Simulation summary

## HfNb3Si4 (Pm)
DFT (PBEsol) results
density of states within about 0.2 eV of the Fermi level: 0.526 states/eV per atom

## CSi7 (Pm), under uniaxial strain of -4.5% in the [100] direction
DFT (PBE) results
density of states within about 0.2 eV of the Fermi level: 0.094 states/eV per atom
energy relative to the unstrained cell: 27.72 meV/atom
uniaxial stress, positive in tension: -11.10 GPa

## PdPtSn2 (Pmn2_1)
DFT (LDA) results
density of states within about 0.2 eV of the Fermi level: 0.251 states/eV per atom

## TiNbN2 (P4/mmm), under biaxial strain of -2.4% in the (001) plane, other dimensions fixed
WC results
density of states within about 0.2 eV of the Fermi level: 0.436 states/eV per atom
mean Fermi velocity: 8.045 10⁵ m/s
energy relative to the unstrained cell: 30.44 meV/atom
mean in-plane stress, positive in tension: -21.80 GPa

## RuNi (C2/m), on the lattice of RuRh
DFT (PBEsol) results
density of states within about 0.2 eV of the Fermi level: 1.456 states/eV per atom
mean Fermi velocity: 2.721 10⁵ m/s
Drude plasma energy (mean over directions): 5.239 eV
resistivity times mean free path, ρλ (mean over directions): 6.192 10⁻¹⁶ Ω m²

## RhIrO4 (Cmmm), sheared by +1.12% between the [100] and [001] axes
DFT (PBE) results
density of states within about 0.2 eV of the Fermi level: 0.544 states/eV per atom
energy relative to the unstrained cell: 0.501 meV/atom
shear stress: 1.322 GPa

## CsCl-type ZnAg
LDA (VWN) results
density of states within about 0.2 eV of the Fermi level: 0.240 states/eV per atom

## CuO (P42/mmc), +3% biaxial strain in the (100) plane
TPSS results
density of states within about 0.2 eV of the Fermi level: 0.555 states/eV per atom
mean Fermi velocity: 3.002 10⁵ m/s

## Sb (P63/mmc)
DFT (r2SCAN) results
density of states within about 0.2 eV of the Fermi level: 0.647 states/eV per atom
mean Fermi velocity: 11.40 10⁵ m/s
energy relative to the Pm-3m structure: 345.9 meV/atom

## HfSnSe2Te2, sheet, +2.4% biaxial strain in its plane
DFT (PBE) results
remark: doubtful
density of states within about 0.2 eV of the Fermi level: 0.223 states/eV per atom

## TlCu4Se3 (P4/mmm), under uniaxial strain of -3% in the [001] direction
DFT (PBE) results
density of states within about 0.2 eV of the Fermi level: 0.375 states/eV per atom

## WAs2 (tungsten diarsenide) (C2/m), under biaxial strain of -2.4% in the (010) plane, other dimensions fixed
DFT (PBE) results
density of states within about 0.2 eV of the Fermi level: 0.381 states/eV per atom
mean in-plane stress, positive in tension: -10.72 GPa